{"compound": "GaInCdSiAs4", "space_group": "I-4", "method": "vdW-DF-cx", "energy of mixing from CdIn2SiAs4 and CdGa2SiAs4 in the I-42m structure [meV/atom]": -1.673}